DFT results

r2SCAN+rVV10, calibrated run on antimony tribromide (SbBr3) (R-3c, no. 167) finished: isomer shift δ(¹²¹Sb) = -9.28 mm/s
r2SCAN+rVV10, calibrated run on Rb3SbCl6 (Fm-3m, no. 225) finished: isomer shift δ(¹²¹Sb) = -11.09 mm/s